Simulation summary

W2CoNi4Cu [P4/mmm] by SevenNet-0 (machine-learned potential) => lowest optical phonon at the zone centre (negative if imaginary) 100.6 cm⁻¹
AuZn2Sn [P4/mmm] by PBEsol => lowest optical phonon at the zone centre (negative if imaginary) -28.16 cm⁻¹
CoAg2Cu [P4/mmm] by EAM (force field) => lowest optical phonon at the zone centre (negative if imaginary) 92.30 cm⁻¹
CaMn2NbO6 [P1] by PBEsol => lowest optical phonon at the zone centre (negative if imaginary) 140.9 cm⁻¹
Zr3CoBi [P21/m] by PET-OMat-S (machine-learned potential) => lowest optical phonon at the zone centre (negative if imaginary) 56.42 cm⁻¹
Nb3MnFe2 [P4/mmm] by PET-OMat-S (machine-learned potential) => lowest optical phonon at the zone centre (negative if imaginary) 87.46 cm⁻¹
ordered Mg0.5Hg0.25Zn0.25S [R3m] by MACE-MPA-0 (machine-learned potential) => lowest optical phonon at the zone centre (negative if imaginary) 35.38 cm⁻¹
Ge2BiSbS6 [Cm] by PET-MAD-S 1.6 (machine-learned potential) => lowest optical phonon at the zone centre (negative if imaginary) 34.69 cm⁻¹